First-principles data

## NbZrSi₂O₈ (space group No. 119)
DFT (PBEsol) results
volume: 10.7 Å³ per atom

## Ti3NbSi2Ge2 (space group Pmmm), at 4 GPa
r2SCAN+rVV10 results
volume: 15.1 Å³ per atom

## Ta₂TiC₃ (space group No. 164), uniaxially strained by +1.5% along [0001]
PET-OMAD-S (machine-learned potential) results
volume: 10.7 Å³ per atom

## HfZr₂NbO₈ (space group No. 25)
CHGNet 0.3.0 (machine-learned potential) results
volume: 11.5 Å³ per atom

## Zr₂CN (space group No. 123), ε_biax = +3% in the (100) plane
DFT (r2SCAN) results
volume: 13.1 Å³ per atom

## InGaSeTe (space group P4/mbm)
DFT (PBE) results
volume: 29.0 Å³ per atom

## Pb₂HfSnO₆ (space group No. 99)
DFT (PBEsol) results
volume: 13.9 Å³ per atom

## YVAl₆ (space group No. 63), Amm2 site ordering, fraction of unlike pairs = 100%
DFT (PBEsol) results
volume: 16.6 Å³ per atom